rev-vdW-DF2 run on lanthanum ruthenium silicide (LaRuSi2) in Cmcm, No. 63 finished: density of states N(E) averaged over approximately EF ± 0.2 eV = 0.460 states/eV per atom
MEAM (force field) run on FeCo2Ni2 in R3m, -0.75% biaxial strain in the (0001) plane finished: strain energy per atom = 1.448 meV atom⁻¹, mean in-plane stress σ∥ (positive = tensile) = -2.821 GPa
rVV10 run on C2H6Hg in P21/c, No. 14, under an applied pressure of 2 GPa finished: direction-averaged hole mass mh (harmonic mean) = 1.607 m0
PBEsol run on La5Sn4 in C2/m finished: density of states N(E) averaged over approximately EF ± 0.2 eV = 0.772 states/eV per atom
revM06 run on lithium manganese chloride (Li2MnCl4) in I-42m, No. 121, parallel spin configuration finished: net spin moment = 0.71 μB/atom
HSE06+BSE run on perovskite bismuth indate in Pna21, No. 33 finished: R at 589 nm = 19.73 %, index of refraction at 589 nm = 2.598
HSE06 run on magnesium yttrium nitride (Mg2Y6N) in Fm-3m, No. 225 finished: min. optical phonon freq. at Γ (imag. as negative) = -26.71 cm-1
BEEF-vdW run on barium cobalt lithium nitride (Ba2CoLiN) in P4/mmm, No. 123, constrained to the Ba2CoAgN lattice finished: Debye temperature from elastic wave velocities = 256.9 K